Calculations on an O atom (bonded to 1 In and 2 Ga at 1.89 to 2.13 Å) in a-InGaZnO (In:Ga:Zn = 3:1:2) (defect-free, quenched sample 2) with LAK on r²SCAN geometries (remark: such values missed their lab check; a learned potential made the glass) yield a quadrupole coupling C_Q of ¹⁷O of 4.05 MHz.
Calculations on the reaction Me-amd* + HCOOH* → HMe-amd* + HCOO* on Ru(10-11) (HMe-amd: N,N'-dimethylacetamidine, Me-amd: N,N'-dimethylacetamidinate) with optB88-vdW//rev-vdW-DF2 (remark: the same calculation in rev-vdW-DF2 missed its lab check) yield an activation barrier from the separately adsorbed reactants of 0.52 eV.
Calculations on an O atom (bonded to 1 Al at 1.76 Å and 2 Hf at 2.03 to 2.08 Å; bonded to the added Al; 4.0 Å into the amorphous HfO2 from the electrode's outer plane) at Al on Hf's site (3.1 Å into the amorphous HfO2 from the electrode's outer plane) in a stack of TiN(001)/a-HfO2/TiN(001) MIM structure with 5.2 added oxygen atoms per nm² with PBEsol ΔSCF on r²SCAN geometries (remark: atoms' shifts narrowly missed their lab check; one small model of the interface; the stack has a lower, rebuilt form; includes a wider rearrangement of the stack; the oxide's binding energies are probably too high) yield a core-level O 1s binding energy (from the Fermi level, calibrated to one measured line) of 529.82 eV.
Calculations on a two-dimensional GeSe monolayer with the SnS-type lattice (at +2% strain along the armchair axis with the other axis held, uniform polarization reversal at fixed lattice) with r2SCAN meta-GGA (remark: not checked against measurements) yield a switching barrier of 570.27 meV per 4-atom cell.